Calculated properties

According to HSE, an O vacancy near the interface of orthorhombic HfO2(100) on amorphous Al2O3 (0.8 Å into the orthorhombic HfO2 from interface 1, at a site bonded to 1 Al + 2 Hf) (remark: one site in one model; this method missed its lab check) has a frozen-geometry 0 → -1 transition level above the valence-band top of orthorhombic HfO2 of 6.29 eV, a reorganization energy in the final charge state, q = 0 → -1 of 0.78 eV, a frozen-geometry -1 → 0 transition level above the valence-band top of orthorhombic HfO2 of 4.44 eV, a reorganization energy in the final charge state, q = -1 → 0 of 1.06 eV and a mass-weighted displacement ΔQ between charge states 0 and -1 of 3.7 amu^½ Å.